Simulation summary

PBEsol gives orthorhombic Pd1 Pt1 Ti1 in #62 a lattice constant a of 4.925 Å, a lattice constant b of 4.408 Å and a lattice constant c of 8.216 Å.
LDA gives the monoclinic O3 Se1 Sr1(100) surface in #11 (8.4 Å thin film) an ionization potential of 5.6 eV.
r²SCAN predicts that the orthorhombic Pt3 Sn2(110) surface in #62 (8.9 Å thin film) has a surface energy of 1.1 J/m².
r²SCAN gives trigonal ordered Sn0.25Ge0.6875Si0.0625 in #156 a lattice constant a of 4.152 Å and a lattice constant c of 27.45 Å.
HSE06 predicts that tetragonal Ir4 Pt1 V5 in #123 has a density of states within about 0.2 eV of the Fermi level of 0.747 states/eV per atom.
r²SCAN gives monoclinic F2 O6 Sc1 Se2 Y1 in #6 (remark: doubtful) a hole mass (harmonic mean over directions) of 2.007 m_e.
HSE06 predicts that the point defect Fe_Mo (site 2 of 2) in a sheet of Mo2 Nb2 S10 W1 (1 out of 4) has a work function of 6.0 eV.
MS-B86bl predicts that nine-layer rhombohedral BaRuO3 has a density of states within about 0.4 eV of the Fermi level of 0.588 states/eV per atom.